DFT results

When ScInO3 in R-3, rhombohedral (start: r²SCAN) is calculated with G0W0 from r2SCAN, the least direct gap by G0W0 from r2SCAN is 5.48 eV and the excess of the least direct gap over the band gap by G0W0 from r2SCAN is 0.22 eV.